Calculated properties

HSE06 predicts that a (110) film of Rb2MnCu2Te4 (about 8 Å thick (on the ordered crystal's own axes), with Se for the outermost Te) has a theoretical band gap of 0.00 eV.

PBEsol gives an YAuCuIn(110) slab in F-43m, #216 (9.5 Å slab) a theoretical band gap of 0.00 eV.

EV93 gives the (11-20) surface of KNaTeBr6 in P312 (14.7 Å film) a theoretical band gap of 1.30 eV.

LDA gives BaPdO3 in P63mc, #186 a theoretical band gap of 1.50 eV.

N12 predicts that a Ca4S3(10-11) slab in R-3m, #166 (6.8 Å slab) has a theoretical band gap of 0.00 eV.

r2SCAN gives Hf2ZrTiO2 in C2/m, #12 a theoretical band gap of 0.00 eV.

HISS gives a Cs2SrMnBr6(10-10) slab in P-3m1, #164 (6.7 Å slab) a theoretical band gap of 5.25 eV.

HSE12 predicts that KAcSeTe in R3m, #160 has a theoretical band gap of 3.01 eV.